According to r²SCAN with HSE06 band edges, a Ta-on-Ga substitution in luzonite-type Ga3AlAs4 (ordered alloy, under the most favorable growth conditions for the defect, Δμ_Ta = -0.51 eV and Δμ_Ga = -0.14 eV relative to the elemental phases) (remark: not checked against measurements) has a formation energy with Fermi level at valence band top (charge +2) of 1.71 eV, a formation energy with Fermi level at valence band top (charge +1) of 1.96 eV, a formation energy with Fermi level at valence band top (charge 0) of 2.68 eV, a formation energy with Fermi level at valence band top (charge -1) of 4.59 eV, a formation energy with Fermi level at valence band top (charge -2) of 6.63 eV and a formation energy with Fermi level in mid gap of 2.68 eV.
At the HSE level, interstitial F in MgZnO2 (space group Pmc21) (an ordered alloy, with the pure elements as reservoirs) (remark: a lower state may be missing; the guest may have taken a host atom's site; not checked against measurements) shows a formation energy with Fermi level at valence band top (charge +1) of -1.91 eV.
According to r²SCAN+rVV10 with HSE06 band edges + a hydrogenic model with r²SCAN's band mass, interstitial Ag in In3AlAs4 (space group P-43m) (an ordered alloy, in the growth that favours it most, with chemical potentials relative to the elements of 0 eV for Ag) (remark: a lower state may be missing; not checked against measurements) has a formation energy with Fermi level at valence band top (charge 0) of 1.69 eV.
At the r²SCAN with HSE06 band edges + a hydrogenic model with r²SCAN's band mass level, Na at an interstitial site in InAl3P4 (space group P-43m) (alloy with ordered site occupancies, growth conditions best suited to forming the defect, μ_Na − μ_Na(elemental) = -0.6 eV) (remark: a lower state may be missing; not checked against measurements) shows a formation energy with Fermi level at valence band top (charge 0) of 2.52 eV.
According to r²SCAN+rVV10 with HSE06 band edges, interstitial Cr in In4AsP3 (space group P-43m) (an ordered alloy, in the growth that favours it most, with chemical potentials relative to the elements of -0.47 eV for Cr) (remark: a lower state may be missing; not checked against measurements) has a formation energy with Fermi level at valence band top (charge +2) of 0.85 eV, a formation energy with Fermi level at valence band top (charge +1) of 0.97 eV and a formation energy with Fermi level in mid gap of 1.54 eV.
At the r²SCAN with HSE06 band edges level, Au on Al's site in zinc-blende AlP (space group F-43m) (in the growth that favours it most, with chemical potentials relative to the elements of -0.12 eV for Au and -1.29 eV for Al) (remark: the defect may not keep this charge in a larger cell; not checked against measurements) shows a formation energy with Fermi level at valence band top (charge +2) of 2.21 eV.
According to r²SCAN with HSE06 band edges, Ce on Ge's site in diamond-cubic Ge (space group Fd-3m) (with chemical potentials relative to the elements of 0 eV for Ce and 0 eV for Ge) (remark: an unsure finite-size correction; not converged with the cell's size; not checked against measurements) has a formation energy with Fermi level at valence band top (charge +2) of 2.22 eV, a formation energy with Fermi level at valence band top (charge +1) of 1.45 eV, a formation energy with Fermi level at valence band top (charge 0) of 1.66 eV, a formation energy with Fermi level at valence band top (charge -1) of 1.79 eV, a formation energy with Fermi level at valence band top (charge -2) of 2.88 eV and a formation energy with Fermi level in mid gap of 1.41 eV.
At the r²SCAN with HSE06 band edges level, interstitial Cr in InAl3As4 (space group P-43m) (an ordered alloy, in the growth that favours it most, with chemical potentials relative to the elements of -0.02 eV for Cr) (remark: a lower state may be missing; the defect may not keep this charge in a larger cell; an unsure finite-size correction; not checked against measurements) shows a formation energy with Fermi level at valence band top (charge +3) of 0.64 eV.
According to r²SCAN with HSE06 band edges + a polaron self-interaction correction, a Na-on-Mg substitution in MgZn3Se4 (space group P-43m) (ordered alloy, under the most favorable growth conditions for the defect, Δμ_Na = -1.96 eV and Δμ_Mg = -2.9 eV relative to the elemental phases) (remark: not converged with the cell's size; not checked against measurements) has a formation energy with Fermi level at valence band top (charge 0) of 1.33 eV.
According to r²SCAN with HSE06 band edges + a polaron self-interaction correction, Cu on Ga's site in Ga3AlP4 (space group P-43m) (an ordered alloy, in the growth that favours it most, with chemical potentials relative to the elements of -0.08 eV for Cu and -0.84 eV for Ga) (remark: not checked against measurements) has a formation energy with Fermi level at valence band top (charge -1) of 2.17 eV and a formation energy with Fermi level in mid gap of 1.02 eV.
At the r²SCAN with HSE06 band edges + a hydrogenic model with r²SCAN's band mass level, a Sc-on-Sr substitution in cubic STO (space group Pm-3m) (at the chemical-potential limit giving the lowest formation energy, Δμ(Sc) = -3.19 eV, Δμ(Sr) = -2.83 eV (elemental references)) (remark: not checked against measurements) shows a formation energy with Fermi level at valence band top (charge 0) of 1.17 eV.
At the r²SCAN+rVV10 with HSE06 band edges level, interstitial Fe in 2H-MoSe2 (space group P63/mmc) (in the growth that favours it most, with chemical potentials relative to the elements of 0 eV for Fe) (remark: a lower state may be missing; not checked against measurements) shows a formation energy with Fermi level at valence band top (charge +2) of 1.21 eV, a formation energy with Fermi level at valence band top (charge +1) of 1.42 eV, a formation energy with Fermi level at valence band top (charge 0) of 2.35 eV, a formation energy with Fermi level at valence band top (charge -1) of 3.56 eV, a formation energy with Fermi level at valence band top (charge -2) of 5.14 eV and a formation energy with Fermi level in mid gap of 2.11 eV.
At the r²SCAN with HSE06 band edges level, a Nb-on-Si substitution in Si2CN4 (silicon carbodiimide nitride) (space group Aea2) (Δμ_Nb = -2.85 eV, Δμ_Si = -2.98 eV, relative to the elemental phases) (remark: the host itself is unstable; the chemical potentials are unsure; not converged with the cell's size; not checked against measurements) shows a formation energy with Fermi level at valence band top (charge +1) of -0.56 eV, a formation energy with Fermi level at valence band top (charge 0) of 2.22 eV, a formation energy with Fermi level at valence band top (charge -1) of 6.34 eV, a formation energy with Fermi level at valence band top (charge -2) of 11.28 eV and a formation energy with Fermi level in mid gap of 2.22 eV.
According to r²SCAN with HSE06 band edges, a Pd-on-Nb substitution in rhombohedral LN (space group R3c) (at the chemical-potential limit giving the lowest formation energy, Δμ(Pd) = -0.08 eV, Δμ(Nb) = -7.72 eV (elemental references)) (remark: not checked against measurements) has a formation energy with Fermi level at valence band top (charge +2) of 0.46 eV, a formation energy with Fermi level at valence band top (charge +1) of 1.69 eV, a formation energy with Fermi level at valence band top (charge -1) of 4.53 eV, a formation energy with Fermi level at valence band top (charge -2) of 7.69 eV, a formation energy with Fermi level at valence band top (charge -3) of 10.98 eV and a formation energy with Fermi level at valence band top (charge -4) of 15.40 eV.
At the HSE level, Ag on Ge's site in α-quartz GeO2 (space group P3121) (with the pure elements as reservoirs) (remark: not converged with the cell's size; not checked against measurements) shows a formation energy with Fermi level at valence band top (charge +3) of 3.68 eV and a formation energy with Fermi level at valence band top (charge +2) of 4.97 eV.
According to HSE, Se on O's site in alpha-MoO3 (space group Pnma) (on the 4c site with 1 Mo neighbours at a mean 1.67 Å, with the pure elements as reservoirs) (remark: an unsure finite-size correction; a lower state may be missing; not checked against measurements) has a formation energy with Fermi level at valence band top (charge +6) of -7.27 eV.
At the r²SCAN+rVV10 with HSE06 band edges level, a Rh-on-In substitution in zinc-blende indium(III) antimonide (space group F-43m) (at the chemical-potential limit giving the lowest formation energy, Δμ(Rh) = -1.05 eV, Δμ(In) = -0.17 eV (elemental references)) (remark: an unsure finite-size correction; the defect may not keep this charge in a larger cell; not checked against measurements) shows a formation energy with Fermi level at valence band top (charge +1) of 2.80 eV.
At the r²SCAN with HSE06 band edges + a polaron self-interaction correction level, a P-on-Se substitution in Zn4SeS3 (space group P-43m) (ordered alloy, under the most favorable growth conditions for the defect, Δμ_P = -0.4 eV and Δμ_Se = -1.5 eV relative to the elemental phases) (remark: not checked against measurements) shows a formation energy with Fermi level at valence band top (charge 0) of 1.20 eV.
According to r²SCAN with HSE06 band edges, As on O's site in B-Nb2O5 (space group C2/c) (on the 8f site with 2 Nb neighbours at a mean 1.94 Å, in the growth that favours it most, with chemical potentials relative to the elements of 0 eV for As and -3.19 eV for O) (remark: a lower state may be missing; an unsure finite-size correction; not checked against measurements) has a formation energy with Fermi level at valence band top (charge +7) of -16.70 eV and a formation energy with Fermi level in mid gap of -2.48 eV.
At the r²SCAN with HSE06 band edges + a polaron self-interaction correction level, a Ba-on-Al substitution in InAlP2 (space group P-4m2) (at the chemical-potential limit giving the lowest formation energy, Δμ(Ba) = -2.41 eV, Δμ(Al) = -1.19 eV (elemental references)) (remark: not converged with the cell's size; not checked against measurements) shows a formation energy with Fermi level at valence band top (charge 0) of 3.06 eV.
At the r²SCAN with HSE06 band edges level, K on La's site in hexagonal La2O3 (space group P-3m1) (in the growth that favours it most, with chemical potentials relative to the elements of -1.71 eV for K and -7.53 eV for La) (remark: not checked against measurements) shows a formation energy with Fermi level at valence band top (charge 0) of 2.73 eV, a formation energy with Fermi level at valence band top (charge -2) of 4.78 eV and a formation energy with Fermi level in mid gap of -0.50 eV.
According to r²SCAN+rVV10 with HSE06 band edges, a La-on-Cd substitution in Mg3CdTe4 (space group P-43m) (ordered alloy, under the most favorable growth conditions for the defect, Δμ_La = -3.14 eV and Δμ_Cd = 0 eV relative to the elemental phases) (remark: not checked against measurements) has a formation energy with Fermi level at valence band top (charge +1) of 0.05 eV, a formation energy with Fermi level at valence band top (charge -1) of 5.78 eV and a formation energy with Fermi level in mid gap of 1.42 eV.
According to r²SCAN+rVV10 with HSE06 band edges, a P-on-Al substitution in Al2SbAs (space group P-4m2) (ordered alloy, under the most favorable growth conditions for the defect, Δμ_P = -0.98 eV and Δμ_Al = -0.48 eV relative to the elemental phases) (remark: the defect may not keep this charge in a larger cell; not checked against measurements) has a formation energy with Fermi level at valence band top (charge -1) of 4.65 eV.
According to r²SCAN with HSE06 band edges + a polaron self-interaction correction, Ba on Al's site in ScAl7N8 (space group Cm) (an ordered alloy, on the 2a site with 4 N neighbours at a mean 1.91 Å, in the growth that favours it most, with chemical potentials relative to the elements of -0.48 eV for Ba and -2.23 eV for Al) (remark: the host itself is unstable; the chemical potentials are unsure; not converged with the cell's size; not checked against measurements) has a formation energy with Fermi level at valence band top (charge 0) of 4.89 eV.